Computed values

## MgTlBiCl6 in P312, #149, ε_biax = -1.2% in the (11-20) plane
r2SCAN results
a: 6.791 Å
lattice parameter c: 6.861 Å
mass density: 3.895 g cm⁻³
avg. NN distance rNN: 2.616 Å
distance from bismuth to the closest atom in its first coordination shell: 2.713 Å
largest Bi–ligand distance in the first coordination shell: 2.727 Å

## ScCoFeGe2 in I-4m2, #119, ε_biax = -0.75% in the (001) plane
MACE-MPA-0 (machine-learned potential) results
E(ε) − E(0): 0.572 meV/atom
half-trace of the in-plane stress tensor (compression negative): -0.849 GPa

## BaPO3 in R3m, #160
HSE06 results
remark: doubtful: two programs disagree under PBEsol
theoretical energy band gap: 2.20 eV

## SnTiF6 in Fm-3m, #225
r2SCAN results
hole conductivity effective mass (directional harmonic mean): 0.661 mₑ

## Pb4CdSTe4 in R-3m, at 8 GPa
r2SCAN results
volume per atom: 27.9 Å³ per atom

## Hf2TiSiO8 in I-4m2, #119, external pressure of 6 GPa
PET-OMat-S+D3(BJ) (machine-learned potential) results
average lattice thermal conductivity at 300 K: 5.113 W/mK
κL perpendicular to c at 300 K: 4.878 W/mK
lattice contribution to the c-axis thermal conductivity at 300 K: 5.584 W/mK
mean phonon thermal conductivity κph at 300 K, excluding phonon-isotope scattering: 5.127 W/mK

## ordered Mg0.4Cd0.2Zn0.4O in R3m, #160
HSE06 results
me*: 0.31 mₑ

## Cu2TeBr6 in R-3, #148, [1-100] axis strained by +2.4%, remaining dimensions unchanged
LDA results
theoretical min. direct gap: 1.368 eV